Computed values

DFT-PBEsol gives silver aluminum selenide [I4/mcm] a ρ of 5.915 g/cm^3, an average nearest-neighbor distance of 2.579 angstrom, a cell parameter a of 7.307 angstrom, a cell length c of 6.157 angstrom and an average Ag-site bond length (10 nearest neighbors) of 3.091 angstrom. Experimentally, AgAlSe2 (chalcopyrite, I-42d) has a density of 5.07 g/cm³ (X-ray).
r²SCAN+D3(BJ) gives C6H5ClN2 [P-1] an enthalpy of formation of -0.1 eV atom⁻¹.
DFT-PBEsol predicts that La2NiCuGe2 [P-6m2] (+2% biaxial strain in the (0001) plane) has a cell parameter a of 4.244 angstrom, a cell length c of 8.173 angstrom, a ρ of 7.103 g/cm^3, an average nearest-neighbor distance of 2.685 angstrom, a shortest Ge–neighbor distance in the first coordination shell of 2.450 angstrom and a longest Ge bond length in the first coordination shell of 2.450 angstrom.
r²SCAN+SOC gives Nb4Mo3Ni2 [P-3m1] a density of states within about 0.2 eV of the Fermi energy of 1.060 states/eV per atom.
DFT-HSE06 predicts that Li2MgSiS4 [I-4] has a theoretical band gap of 4.5 eV.
DFT-r2SCAN predicts that Hf2Zr3N4 [P-3m1] (+3% biaxial strain in the (0001) plane) has a volume of 14 Å³ per atom.
PET-OMat-S (machine-learned potential) predicts that FeAl2 [Fddd] has an enthalpy of formation of -0.3 eV atom⁻¹. Measurements on FeAl2 (P-1) find a formation enthalpy of -81.59 kJ/mol, or -0.28187 eV/atom (298 K).
LDA (VWN) predicts that ScNi2 [Fd-3m] has a density of states within about 0.2 eV of the Fermi energy of 0.704 states/eV per atom.
PBEsol+DMFT predicts that Zr2TaNbGe2 [Immm] (-2.4% biaxial strain in the (001) plane) has a largest paramagnetic-state d-shell local moment at long times of 0.024 Bohr magnetons, a largest instantaneous d-electron local moment of 1.689 Bohr magnetons and a quasiparticle mass renormalization of 1.024.
LDA (VWN) gives Ru2Nb2C3 [C2/m] (on the lattice of Cr2Nb2C3) a density of states within about 0.2 eV of the Fermi energy of 0.498 states/eV per atom.
HISS+SOC predicts that MoPtSi [Cmmm] has a density of states within about 0.2 eV of the Fermi energy of 0.282 states/eV per atom.
DFT-HSE06 predicts that SrMn2Te3 [P-3m1] (remark: not the ground state) has a ρ of 5.515 g/cm^3, an average nearest-neighbor distance of 3.021 angstrom, a cell parameter a of 4.342 angstrom, a cell length c of 10.70 angstrom and an average Mn-site bond length (6 nearest neighbors) of 2.983 angstrom.